| Compound | System | Functional | Remark | Isotropic ⁶⁷Zn hyperfine coupling [MHz] | Principal ⁶⁷Zn hyperfine value (smallest in size) [MHz] | Principal ⁶⁷Zn hyperfine value (middle in size) [MHz] | Principal ⁶⁷Zn hyperfine value (largest in size) [MHz] |
|---|---|---|---|---|---|---|---|
| low-density a-InGaZnO4 model with ρ = 4.75 g·cm⁻³ | Zn atom (neighbours O at 1.85, 1.88 and 1.89 Å; nearest metal Zn at 2.73 Å; 2.55 Å from the defect) at an O vacancy with two H 3.0 Å away (charge +1; as H2; the missing O was bonded to 1 Ga and 2 Zn; the metals nearest to the vacant site are Ga at 1.8 Å, Zn at 2.6 Å, Zn at 2.8 Å, In at 3.1 Å and Ga at 3.7 Å) | HSE06 on r2SCAN geometries | not checked against measurements; a learned potential made the glass; the structure isn't a minimum in HSE06; the isotropic part lacks core polarization; this form is never the stable one in HSE06 | -0.3 | -0.7 | 2.2 | -2.4 |